Simulation summary

Hf2ZrCu4Si4 in Immm by r²SCAN => Hf 5d orbital occupancy per atom 3.3, band center ε_5d − E_F of occupied Hf states -3.29 eV, Zr 4d orbital occupancy per atom 3.3, band center ε_4d − E_F of occupied Zr states -2.65 eV, Cu 3d orbital occupancy per atom 9.7, band center ε_3d − E_F of occupied Cu states -4.38 eV
Tm5Si2Sb2 in Cmce by r²SCAN => Sb 5p orbital occupancy per atom 3.8, band center ε_5p − E_F of occupied Sb states -3.04 eV
NbNiSi in Pnma by r²SCAN => Nb 4d orbital occupancy per atom 4.4, band center ε_4d − E_F of occupied Nb states -2.75 eV, Ni 3d orbital occupancy per atom 8.8, band center ε_3d − E_F of occupied Ni states -2.59 eV, Si 3p orbital occupancy per atom 3.0, band center ε_3p − E_F of occupied Si states -4.05 eV
YRu4As12 in Im-3 by r²SCAN => Y 4d orbital occupancy per atom 1.9, band center ε_4d − E_F of occupied Y states -3.21 eV, Ru 4d orbital occupancy per atom 7.4, band center ε_4d − E_F of occupied Ru states -2.11 eV, As 4s orbital occupancy per atom 1.6, band center ε_4s − E_F of occupied As states -10.78 eV
MnCoAlSi in Pmmm by r²SCAN => Mn 3d orbital occupancy per atom 6.2, band center ε_3d − E_F of occupied Mn states -2.11 eV, Co 3d orbital occupancy per atom 8.1, band center ε_3d − E_F of occupied Co states -2.24 eV, Al 3p orbital occupancy per atom 2.3, band center ε_3p − E_F of occupied Al states -4.84 eV
Yb3TlN in Pm-3m by r²SCAN => Tl 6p orbital occupancy per atom 2.2, band center ε_6p − E_F of occupied Tl states -1.11 eV, N 2p orbital occupancy per atom 4.1, band center ε_2p − E_F of occupied N states -2.96 eV
ZrIrSn in P-62m by r²SCAN => Sn 5p orbital occupancy per atom 2.9, band center ε_5p − E_F of occupied Sn states -3.80 eV
Cs2NaInP2 in Ibam by r²SCAN+rVV10 => Cs 5p orbital occupancy per atom 5.9, cesium 5p band centre (filled states only, valence band top at zero) -9.48 eV, In 5s orbital occupancy per atom 1.0, indium 5s band centre (filled states only, valence band top at zero) -5.49 eV, In 5p orbital occupancy per atom 1.8, P 3p orbital occupancy per atom 4.4
Th2S5 in Pbcn by r²SCAN => Th 6d orbital occupancy per atom 2.2, Th 5f orbital occupancy per atom 0.6, thorium 5f band centre (filled states only, valence band top at zero) -1.82 eV, S 3p orbital occupancy per atom 4.4, sulfur 3p band centre (filled states only, valence band top at zero) -2.60 eV
LiGa4AlTe8 in P-42m by r²SCAN+rVV10 => Ga 4s orbital occupancy per atom 1.2, gallium 4s band centre (filled states only, valence band top at zero) -7.15 eV, Ga 4p orbital occupancy per atom 1.9, Al 3p orbital occupancy per atom 1.8, Te 5s orbital occupancy per atom 1.7, tellurium 5s band centre (filled states only, valence band top at zero) -11.09 eV
Sr2NiRuO6 in Fm-3m by r²SCAN+U => Ni 3d orbital occupancy per atom 8.1, band center ε_3d − E_F of occupied Ni states -3.14 eV, Ru 4d orbital occupancy per atom 5.4, band center ε_4d − E_F of occupied Ru states -4.98 eV, O 2p orbital occupancy per atom 5.1, band center ε_2p − E_F of occupied O states -2.88 eV
Rb3GaO3 in C2/m by r²SCAN => Rb 4p orbital occupancy per atom 5.9, rubidium 4p band centre (filled states only, valence band top at zero) -10.13 eV, Ga 4s orbital occupancy per atom 0.6, gallium 4s band centre (filled states only, valence band top at zero) -5.37 eV, Ga 4p orbital occupancy per atom 0.8, gallium 4p band centre (filled states only, valence band top at zero) -2.16 eV
TaFeAs in Pnma by r²SCAN => Ta 5d orbital occupancy per atom 4.2, band center ε_5d − E_F of occupied Ta states -3.31 eV, Fe 3d orbital occupancy per atom 7.0, band center ε_3d − E_F of occupied Fe states -2.18 eV, As 4s orbital occupancy per atom 1.4, band center ε_4s − E_F of occupied As states -13.37 eV
Y2AlSiC in P21/m by r²SCAN => Y 4d orbital occupancy per atom 2.0, Al 3p orbital occupancy per atom 2.0, Si 3p orbital occupancy per atom 3.2, band center ε_3p − E_F of occupied Si states -2.61 eV, C 2p orbital occupancy per atom 3.4, band center ε_2p − E_F of occupied C states -2.50 eV
Tl2Ag3(PO4)3 in C2/c by r²SCAN => P 3p orbital occupancy per atom 1.1, phosphorus 3p band centre (filled states only, valence band top at zero) -5.92 eV, O 2p orbital occupancy per atom 5.0, oxygen 2p band centre (filled states only, valence band top at zero) -3.85 eV
ZrOsSi in Pnma by r²SCAN => Zr 4d orbital occupancy per atom 3.0, band center ε_4d − E_F of occupied Zr states -2.56 eV, Os 5d orbital occupancy per atom 7.1, band center ε_5d − E_F of occupied Os states -2.78 eV, Si 3p orbital occupancy per atom 2.9, band center ε_3p − E_F of occupied Si states -3.83 eV
La3Pd4Zn2 in C2/m by r²SCAN => La 5d orbital occupancy per atom 2.2, band center ε_5d − E_F of occupied La states -2.39 eV, La 4f orbital occupancy per atom 0.2, band center ε_4f − E_F of occupied La states -2.17 eV, Pd 4d orbital occupancy per atom 9.3, band center ε_4d − E_F of occupied Pd states -3.22 eV
CrCo7 in P-6m2 by r²SCAN => Cr 3d orbital occupancy per atom 5.0, band center ε_3d − E_F of occupied Cr states -3.03 eV, Co 3d orbital occupancy per atom 7.8, band center ε_3d − E_F of occupied Co states -2.68 eV
Lu(SeO3)F in P21/c by r²SCAN => O 2p orbital occupancy per atom 4.9, oxygen 2p band centre (filled states only, valence band top at zero) -2.67 eV, F 2p orbital occupancy per atom 5.6, fluorine 2p band centre (filled states only, valence band top at zero) -3.54 eV
Y3CoGa3Ge2 in P-62m by r²SCAN => Ga 4p orbital occupancy per atom 2.2, band center ε_4p − E_F of occupied Ga states -3.62 eV, Ge 4s orbital occupancy per atom 1.3, band center ε_4s − E_F of occupied Ge states -9.06 eV, Ge 4p orbital occupancy per atom 3.0, band center ε_4p − E_F of occupied Ge states -2.97 eV
BiMnIrO6 in P42nm by r²SCAN+U => Bi 6s orbital occupancy per atom 1.3, band center ε_6s − E_F of occupied Bi states -9.50 eV, Bi 6p orbital occupancy per atom 1.1, band center ε_6p − E_F of occupied Bi states -5.56 eV, Mn 3d orbital occupancy per atom 4.9, band center ε_3d − E_F of occupied Mn states -3.81 eV
Nb2CoAl3 in P63/mmc by r²SCAN => Nb 4d orbital occupancy per atom 4.3, band center ε_4d − E_F of occupied Nb states -1.89 eV, Co 3d orbital occupancy per atom 7.9, band center ε_3d − E_F of occupied Co states -1.93 eV, Al 3p orbital occupancy per atom 2.3, band center ε_3p − E_F of occupied Al states -3.56 eV
Cm4Se7S in P1 by r²SCAN => number of electrons in occupied 6d states per curium atom 1.9, number of electrons in occupied 5f states per curium atom 7.1, centre of the filled Cm 5f band with respect to the valence band maximum -3.74 eV, Se 4p orbital occupancy per atom 4.4, selenium 4p band centre (filled states only, valence band top at zero) -3.28 eV, S 3p orbital occupancy per atom 4.7
In2HfI6 in R-3 by r²SCAN+rVV10 => In 5s orbital occupancy per atom 1.9, indium 5s band centre (filled states only, valence band top at zero) -2.70 eV, In 5p orbital occupancy per atom 1.0, Hf 5d orbital occupancy per atom 2.7, I 5p orbital occupancy per atom 5.2, iodine 5p band centre (filled states only, valence band top at zero) -2.17 eV
Zr2At5Cl in Amm2 by r²SCAN+rVV10 => Zr 4d orbital occupancy per atom 2.8, zirconium 4d band centre (filled states only, valence band top at zero) -3.30 eV, At 6p orbital occupancy per atom 5.2, astatine 6p band centre (filled states only, valence band top at zero) -3.52 eV, Cl 3p orbital occupancy per atom 5.4, chlorine 3p band centre (filled states only, valence band top at zero) -5.57 eV
Fe2RhGa in F-43m by r²SCAN => Ga 4p orbital occupancy per atom 2.6, band center ε_4p − E_F of occupied Ga states -3.93 eV
Sm2EuBeO5 in P21/c by r²SCAN => O 2p orbital occupancy per atom 4.9, oxygen 2p band centre (filled states only, valence band top at zero) -5.48 eV
PbCuPdF6 in C2 by r²SCAN+U => Pb 6s orbital occupancy per atom 1.9, lead 6s band centre (filled states only, valence band top at zero) -5.55 eV, Pb 6p orbital occupancy per atom 0.6, lead 6p band centre (filled states only, valence band top at zero) -4.64 eV, Cu 3d orbital occupancy per atom 9.1, copper 3d band centre (filled states only, valence band top at zero) -4.11 eV
Rb2PtS2 in Immm by r²SCAN+rVV10 => Rb 4p orbital occupancy per atom 6.0, rubidium 4p band centre (filled states only, valence band top at zero) -11.47 eV, Pt 5d orbital occupancy per atom 8.7, platinum 5d band centre (filled states only, valence band top at zero) -2.77 eV, S 3p orbital occupancy per atom 4.9, sulfur 3p band centre (filled states only, valence band top at zero) -2.99 eV
La4Ti9Si4O30 in C2/m by r²SCAN+U => Si 3p orbital occupancy per atom 0.9, band center ε_3p − E_F of occupied Si states -7.50 eV, O 2p orbital occupancy per atom 5.0, band center ε_2p − E_F of occupied O states -5.48 eV
CaAu3Si in P4/nmm by r²SCAN => Au 5d orbital occupancy per atom 9.7, band center ε_5d − E_F of occupied Au states -5.03 eV, Si 3p orbital occupancy per atom 3.4, band center ε_3p − E_F of occupied Si states -3.95 eV
Ho3Co11B4 in P6/mmm by r²SCAN => Ho 5d orbital occupancy per atom 2.3, band center ε_5d − E_F of occupied Ho states -2.90 eV, Co 3d orbital occupancy per atom 7.8, band center ε_3d − E_F of occupied Co states -2.49 eV, B 2p orbital occupancy per atom 2.7, band center ε_2p − E_F of occupied B states -4.10 eV